DFT results

Calculations on amorphous Bi28Ti7Te65 oxide with r2SCAN+rVV10 (remark: a learned potential made the glass) yield a harmonic heat capacity at 100 K of 0.168 J/g·K, a harmonic heat capacity at 150 K of 0.226 J/g·K, a harmonic heat capacity at 200 K of 0.270 J/g·K, a harmonic heat capacity at 250 K of 0.301 J/g·K, a harmonic heat capacity at 300 K of 0.324 J/g·K and a harmonic heat capacity at 400 K of 0.354 J/g·K.